| Crystal | Symmetry | Theory | Remark | θ_D from the mean sound velocity [K] |
|---|---|---|---|---|
| orthorhombic PtSi | Pnma | DFT (PBEsol) | - | 334.6 |
| Co3AlSi5 | C2/c, monoclinic | DFT (PBEsol) | - | 507.8 |
| Ba2SeH2 | P-3m1, trigonal | BLYP | - | 229.7 |
| CsFeI3 | C2/m, monoclinic | SevenNet-l3i5 (machine-learned potential) | - | 79.17 |
| Sr2BaCa3N2Sb2 | Fmmm | vdW-DF2 | - | 320.0 |
| AuSn3Sb | P21/c, monoclinic | DFT (PBEsol) | - | 145.4 |
| Zr5NbB5 | C2/m, monoclinic | MACE-MPA-0 (machine-learned potential) | - | 496.8 |
| ZrNbSb | Fmmm | HSE06 hybrid DFT | - | 287.5 |
| Mg2Pd3Zn4 | C2/m, monoclinic | DFT (PBEsol) | - | 296.3 |
| RbKN4 | C2/m, monoclinic | DFT (PBEsol) | - | 249.4 |
| Ru4Co4Au | I4/mmm, tetragonal | MACE-MPA-0 (machine-learned potential) | - | 436.6 |
| Cu2ZnSiS3Se | Ama2 | SevenNet-0 (machine-learned potential) | - | 296.8 |
| RbZnAuTe2 | Cmme | MACE-MPA-0 (machine-learned potential) | - | 82.97 |
| MgCd3ZnTe5 | R3m, rhombohedral | DFT (PBEsol) | - | 171.3 |
| HfIn2 | Cmmm, orthorhombic | DFT (PBEsol) | - | 251.5 |
| HfZrSi4C6 | Cm, monoclinic | HSE06 hybrid DFT | - | 551.3 |
| Ti4Cu3 | P6/mmm, hexagonal | DFT (PBEsol) | - | 403.7 |
| Zr2GaN | R3m | DFT (PBEsol) | - | 484.5 |
| Zr4Ru | P-1, triclinic | DFT (PBEsol) | - | 310.4 |
| Sc4CSe3 | I4/mmm, tetragonal | DFT (PBEsol) | - | 443.0 |
| SrMgZnF6 | P312, trigonal | BEEF-vdW | - | 379.7 |
| W3Ta3Al2 | Pmm2 | PET-OMAD-S (machine-learned potential) | - | 335.0 |
| Y3BiTe2 | C2/m, monoclinic | DFT (PBEsol) | doubtful: it relaxed to a cell whose proportions differ from the given one's by over 8% | 226.0 |
| MnFe3CoPd2Ni | C2/m, monoclinic | MACE-MPA-0 (machine-learned potential) | - | 391.3 |
| Ba4GeBr4 | C2/m, monoclinic | DFT (PBEsol) | - | 125.6 |
| CuGa2PSeS | C2221, orthorhombic | HSE06 hybrid DFT | - | 354.0 |
| Hf2Ti2N3 | C2/m, monoclinic | DFT (PBEsol) | - | 536.6 |
| RuIr2Co | I4/mmm | DFT (PBEsol) | - | 490.5 |
| MgNiO3 | Pnma, orthorhombic | DFT (PBEsol) | - | 711.0 |
| Li3TaNb2Co3Al3 | Imm2, orthorhombic | HSE06 hybrid DFT | - | 559.1 |
| PbSn5SeS5 | P1, triclinic | PET-MAD-S 1.6 (machine-learned potential) | - | 185.5 |
| Sc2GaF9 | P-3m1, trigonal | r2SCAN meta-GGA | - | 541.3 |